DFT results

Crystal; Space group; Case; Method; Remark; Magnetic moment per atom [μ_B/atom]
Co3Ni; Pm-3m, cubic; at 6 GPa; LDA; -; 1.30
MnRh2Ga; Fm-3m, cubic; -; LDA+SOC; -; 1.02
wolframite-type nickel molybdate; -; under uniaxial strain of -1.2% in the [100] direction; PBEsol; not the ground state; 0.33
tetragonal rutile vanadium dioxide; -; -; LDA; -; 0.32
RbNiAsF6; P3; -; optPBE-vdW; -; 0.22
Ca2LaRuO6; P-1, triclinic; keeping the Ba2LaRuO6 lattice; HSE06; -; 0.30
Ba2IrZnO6; Fm-3m; +2% biaxial strain in the (001) plane, other dimensions held; vdW-DF-cx; not the ground state; 0.27
WV3S8; P-6m2, hexagonal; keeping the WMo3S8 lattice; rVV10; -; 0.22